First-principles data

r²SCAN gives the (100) surface of tetragonal U2Co2Al (space group P4/mbm, No. 127) (3.5 Å thick film) (remark: doubtful) an E_vac − EF of 2.8 eV.

r²SCAN gives a Pt substitutional on Zn (PtZn) in orthorhombic perovskite ZnGeO3 (1/8 substitution) a calculated maximum bandgap in the neighbourhood of the Fermi energy of 0.755 eV and a calculated occupied-unoccupied gap of 0.755 eV.